Within optB86b-vdW, rhombohedral Ti4Mo2AlSn (#166) is found to have a formation enthalpy of -0.30 eV/atom.
Within r²SCAN+D3(BJ), monoclinic ordered ZrSe1.5Te0.5 (#8) is found to have a volume of 27.1 A^3/atom.
PrAu2Al2 (P4/nmm) (-1.5% biaxial strain in the (110) plane) was studied in DFT-PBEsol, where its strain perpendicular to the (110) plane equals 1.679 %.
Within DFT-r2SCAN, cubic KOs2S6 (#227) (at 8 GPa) is found to have a lattice parameter a of 11.44 Å, a density of 5.431 g/cm³, a mean NN distance of 2.394 Å, a minimum first-shell coordination distance d_min of K of 3.209 Å, a distance from K to its farthest first-shell neighbor of 3.209 Å and a (V − V0)/V0 of -12.46 %.
Within PBE+D3(BJ), a 2D form of Sb2OTe2 (-0.75% equibiaxial in-plane strain) is found to have an electron affinity of 3.75 eV.
Within PET-MAD-S 1.6 (machine-learned potential), rhombohedral strontium nitride chloride (#166) ((0001) plane strained biaxially by -4.5%, remaining dimensions unchanged) is found to have a minimum optical phonon frequency ω_min at the Γ point (imaginary modes negative) of 118.3 1/cm.
Within DFT (LDA), hexagonal MoReSe4 (#187) is found to have an electronic density of states near the Fermi level (within about 0.2 eV) of 0.528 states/eV per atom.
monoclinic ordered Hg0.25Cd0.75S (#8) was studied in DFT-PBE, where its density equals 5.249 g/cm³, its mean NN distance equals 2.572 Å, its lattice parameter a equals 15.54 Å, its length of lattice vector b equals 4.214 Å, its lattice parameter c equals 7.289 Å and its β (conventional cell) equals 118.0 deg.
Within DFT-PBEsol, trigonal SnSi5C6 (#156) (biaxial ε∥ = -1.2%, (10-10) plane) is found to have a directionally averaged hole effective mass (harmonic mean) of 0.615 m₀, an E_strain of 5.096 meV atom⁻¹ and a mean in-plane stress (negative in compression) of -6.058 GPa.
CuAu-ordered In0.5Ga0.5P (#115) was studied in PET-OMat-S (machine-learned potential), where its minimum optical phonon frequency ω_min at the Γ point (imaginary modes negative) equals 76.85 1/cm.
Within DFT-PBE, CdMnAsCl (R3m) (+1% biaxial strain in the (10-10) plane) (remark: not the ground state) is found to have an electronic density of states near the Fermi level (within about 0.2 eV) of 0.400 states/eV per atom, an average vF of 2.742 10⁵ m/s, a spin polarisation in the vicinity of the Fermi level of -45.12 %, a largest atomic spin magnetic moment of 4.140 μ_B, an E_strain of 0.612 meV atom⁻¹ and a mean in-plane stress (negative in compression) of 0.414 GPa.
Within EAM (force field), orthorhombic PtNi2Al3 (#42) (uniaxially strained by +2.4% along [100]) is found to have an E_strain of 2.770 meV atom⁻¹ and a uniaxial stress (tension positive) of 2.423 GPa.
NiSi2 (Fm-3m) was studied in DFT-PBEsol, where its electronic density of states near the Fermi level (within about 0.2 eV) equals 0.294 states/eV per atom, its average vF equals 6.676 10⁵ m/s, its Hill-averaged shear modulus GH equals 52.16 GPa, its isotropic Young's modulus in the Voigt–Reuss–Hill (VRH) scheme equals 141.0 GPa, its elastic stiffness coefficient c11 equals 198.2 GPa and its elastic stiffness coefficient c12 equals 138.3 GPa.
monoclinic CoNiCuSn (#11) (uniaxially strained by +0.75% along [001]) was studied in DFT-PBE, where its calculated band-gap energy equals 0.00 eV.
Within DFT-PBE, RuCuCo (Imm2) (on the lattice of RuIrCo) is found to have an electronic density of states near the Fermi level (within about 0.2 eV) of 1.382 states/eV per atom, an average vF of 2.377 10⁵ m/s, a spin polarisation in the vicinity of the Fermi level of 10.36 % and a largest atomic spin magnetic moment of 1.381 μ_B.
trigonal BeZnSeTe (#156) (biaxial ε∥ = +3%, (0001) plane) was studied in DFT-PBEsol, where its directionally averaged hole effective mass (harmonic mean) equals 0.293 m₀, its E_strain equals 13.82 meV atom⁻¹ and its mean in-plane stress (negative in compression) equals 3.333 GPa.
Within PBE+D3(BJ), W4S5Te3 (Cm) (-3.6% biaxial strain in the (100) plane) is found to have a volume of 18.9 A^3/atom.
Ta3NbS8 (Pmm2) (-0.5% biaxial strain in the (010) plane) was studied in optB88-vdW (remark: doubtful), where its electronic density of states near the Fermi level (within about 0.4 eV) equals 0.626 states/eV per atom.
Ca3CTe (Pm-3m) (-0.75% uniaxial strain along [001]) was studied in RPBE, where its volume equals 26.2 A^3/atom.
tetragonal CoCuInAl (#99) was studied in DFT-PBE, where its volume equals 14.4 A^3/atom.
rock salt rubidium bromide (#225) was studied in DFT-PBE, where its conduction-band effective mass equals 0.39 m₀.
trigonal In2CS (#156) (biaxial ε∥ = +2%, (0001) plane) was studied in DFT-HSE06, where its calculated band-gap energy equals 0.44 eV.
Measurements on unstrained Fe0.6Ni0.4 (alloy, Fm-3m) find an ordered moment of 2.44 μB (polycrystal, for Fe, 298 K, disordered, neutron scattering). Within DFT-PBEsol, monoclinic Fe3Ni2 (#12) (biaxial ε∥ = -2.4%, (100) plane) is found to have an electronic density of states near the Fermi level (within about 0.2 eV) of 1.136 states/eV per atom, a largest atomic spin magnetic moment of 2.447 μ_B and a mean in-plane stress (negative in compression) of -4.867 GPa.
Within revPBE, monoclinic ordered Ga0.5Sc0.5N (#12) is found to have a formation enthalpy of -0.76 eV/atom.